Computed values

When a surface Cu atom (bonded to 9 Cu, and to Cl of the adsorbate; level with the adsorbate-free surface's top heavy atom; one of 6 alike) beside the adsorbed product of the step WCl4* → WCl3* + Cl* (earlier: WCl5 dissociates at its bond to Cl) on pristine copper (111) substrate (at a coverage of 1.14/nm²) is calculated with r2SCAN on r2SCAN+rVV10 geometries (remark: the product may have lower forms), the Bader charge of Cu (ground state) is 0.15 e, the Bader charge of Cu (with the core hole, counting its charge) is 0.65 e and the range of the initial-state Cu 2p3/2 shifts over the like atoms (highest less lowest) is 0.07 eV.